## orthorhombic TaNb2Si6 (space group #21)
BLYP results
remark: doubtful: it includes the strain energy of another functional's geometry
enthalpy of mixing ΔH_mix from the P6222 end members TaSi2 and NbSi2: -1.167 meV per atom